ullmannite-type NiSbSe, neutral Ni(Se) defect, 24 atoms/cell; r²SCAN; mean density of states in a window of roughly ±0.4 eV centred on E_F: 0.523 states/eV per atom
W3Mo2 in I4/mmm, No. 139; r²SCAN (remark: doubtful); mean density of states in a window of roughly ±0.4 eV centred on E_F: 0.483 states/eV per atom
LaRu3B2 in P6/mmm; RPBE; mean density of states in a window of roughly ±0.4 eV centred on E_F: 0.722 states/eV per atom
AgCuAu3Sn3 in Pm, No. 6, neutral V(Au) defect (site 2 of 3), 32 atoms/cell; GGA-PBEsol; mean density of states in a window of roughly ±0.4 eV centred on E_F: 0.443 states/eV per atom
Ti2Rh in I4/mcm, No. 140, Ag(Rh) defect, 12.5% Ag-doped; GGA-PBEsol; mean density of states in a window of roughly ±0.4 eV centred on E_F: 1.519 states/eV per atom
Ta2WN3 in R32, No. 155; r²SCAN; mean density of states in a window of roughly ±0.4 eV centred on E_F: 0.314 states/eV per atom
GeSi4C in Imm2, No. 44, neutral H(i) defect, 30 atoms/cell; GFN1-xTB (tight binding); mean density of states in a window of roughly ±0.4 eV centred on E_F: 0.152 states/eV per atom
Sn4As3 in R-3m, No. 166; SCAN; mean density of states in a window of roughly ±0.4 eV centred on E_F: 0.315 states/eV per atom
Nb5Te4 in I4/m, No. 87, neutral H(i) defect, 27 atoms/cell; GGA-PBE; mean density of states in a window of roughly ±0.4 eV centred on E_F: 0.600 states/eV per atom
Si4GeSn3 in R3m, No. 160; MS2; mean density of states in a window of roughly ±0.4 eV centred on E_F: 0.021 states/eV per atom
Ta5NbC6 in Pmmm, No. 47; RPBE; mean density of states in a window of roughly ±0.4 eV centred on E_F: 0.312 states/eV per atom
MgLa2Ni2 in P4/mbm, Zn substituting for Ni, 12.5% Zn; GGA-PBEsol; mean density of states in a window of roughly ±0.4 eV centred on E_F: 0.765 states/eV per atom
211 MAX phase Nb2AlC, B(C) defect, 12.5% B-doped; GGA-PBE; mean density of states in a window of roughly ±0.4 eV centred on E_F: 0.370 states/eV per atom
ScRuFe2O6 in R3, No. 146, neutral V(O) defect (site 2 of 2), 40 atoms/cell; r²SCAN (remark: doubtful: the average over energy may be far from the value at the Fermi level itself, and can even change the other way); mean density of states in a window of roughly ±0.4 eV centred on E_F: 0.273 states/eV per atom; spin polarization near E_F: -42.69 %
Fe2Co3Ni3 in P4mm, No. 99; GGA-PBE; mean density of states in a window of roughly ±0.4 eV centred on E_F: 0.860 states/eV per atom; spin polarization near E_F: -49.52 %; largest local spin magnetic moment μ_spin: 2.682 μ_B
Ti2CN in Imm2, O substituting for N, 25% O; GGA-PBE; mean density of states in a window of roughly ±0.4 eV centred on E_F: 0.634 states/eV per atom